Simulation summary

A (010)-oriented surface of monoclinic Sr3BiAlO6 (space group P2_1/c) (terminated by O over SrBi) was studied in r2SCAN, where its surface energy σ equals 0.28 J/m2.